Computed values

HSE gives an Ir atom occupying an Al lattice site in wurtzite aluminum nitride (P63mc) (charge -2, spin 1, about C3v symmetry, nucleus: Al with 4 N at 1.83 to 1.93 Å, 3.09 Å from the atom with the most spin, mean of 6 alike) a ²⁷Al CQ of -7.05 MHz, an asymmetry of the EFG tensor of 0.40, a Voronoi spin population of the atom of 0.014 electrons and an integrated d spin density inside the atomic PAW sphere of 0.003 electrons.
PBEsol on HSE06 geometries gives the Zr-Mg pair (Zr_Al–Mg_Al) in alpha-alumina (charge +1, spin 1/2, about C1 symmetry, nucleus: Al with 6 O at 1.85 to 1.96 Å, 1.94 Å from the atom with the most spin) a ²⁷Al CQ of 3.08 MHz and a Voronoi spin population of the atom of -0.003 electrons.